First-principles data

Compound  Space group  System  Method  Remark  Result
Ag5Al7  Pm  -  vdW-DF3-opt2  -  density of states within about 0.4 eV of the Fermi level 0.321 states/eV per atom
Sr2LuNbO6  P21/c  -  SOGGA  -  theoretical band gap 3.2 eV
(010)-oriented Ag2SnTiS4 surface  Pmn21  film 13.1 angstroms in thickness  DFT-LDA  -  ionization potential 5.7 eV
Sr3TaTi2O9  P-3m1  -  HSE06 hybrid DFT  -  density of states within about 0.4 eV of the Fermi level 0.179 states/eV per atom
chromium(III) iodide  -  manganese at the chromium position in a sheet, 1 of 8 replaced  r2SCAN meta-GGA  -  work function 5.9 eV
RuIrS4  P21/c  -  optB88-vdW  doubtful: it includes the strain energy of another functional's geometry  energy of formation -0.6 eV per atom
LaZrN2  R-3m  neutral N interstitial, 28-atom cell  HSE06 hybrid DFT  -  density of states within about 0.4 eV of the Fermi level 0.195 states/eV per atom
Li2HfCl6  -  Br substituting for Cl in a sheet, 1 in 24  HSE12s  -  ionization potential 8.9 eV
stannite-type CZGSe  -  manganese at the zinc position, 1 of 4 replaced  r2SCAN meta-GGA  -  lattice constant a 5.606 Å; lattice constant c 11.15 Å; mean distance from the doped site to its 4 nearest neighbours 2.529 Å; change in volume per atom 0.616 %
PdPbF6  R-3m  -  SevenNet-l3i5 (machine-learned potential)  -  volume 14 Å³ per atom
BaSr4Ca  P4/mmm  -  DFT (PBEsol)  -  bulk modulus 12 GPa
SnGe2Si9  R3  carbon at the germanium position (site 2 of 2), 1 of 8 replaced  DD-r2SCANH  -  theoretical widest gap near the Fermi level 0.982 eV; theoretical gap between filled and empty levels 0.982 eV
Sc3S4  I4/mmm  neutral S vacancy (4-fold site), 35-atom cell  r2SCAN meta-GGA  -  mean outward shift of the defect site's first shell of neighbours 0.255 Å; largest shift of a host atom 0.313 Å
K2Sr2STe2  Immm  -  PET-MAD-S 1.6 (machine-learned potential)  -  energy of formation -1.7 eV per atom
InGa5P5As  Cm  neutral antisite phosphorus on the gallium sublattice (site 2 of 5), pure-element reservoirs, 36-atom supercell  r2SCAN meta-GGA  -  defect formation energy 2.6 eV
La2Pd4NiSb3  P-4m2  neutral vacancy on the palladium sublattice (site 2 of 3), 30-site supercell  r2SCAN meta-GGA  -  mean outward shift of the defect site's first shell of neighbours -0.106 Å; largest shift of a host atom 0.108 Å